Simulation summary

crystal & case & theory & remark & trap energy E$_{T}$ − E$_{V}$ for the +1/0 transition, with respect to the In$_{0.5}$Ga$_{0.5}$As valence band [eV] & trap energy E$_{T}$ − E$_{V}$ for the +1/-1 transition, with respect to the In$_{0.5}$Ga$_{0.5}$As valence band [eV] & trap energy E$_{T}$ − E$_{V}$ for the 0/-1 transition, with respect to the In$_{0.5}$Ga$_{0.5}$As valence band [eV] \\
\hline
As on Ga's site with added H near the interface of Al2O3 on As-terminated In0.5Ga0.5As(001) & interface 1 (Al$_{2}$O$_{3}$ on the upper As-terminated In$_{0.5}$Ga$_{0.5}$As(001) face), 2.3 Å into the In$_{0.5}$Ga$_{0.5}$As & DFT-r2SCAN & one site in one model; one charge is only metastable; the same calculation in HSE06 missed its lab check & 0.65 & 0.48 & 0.31 \\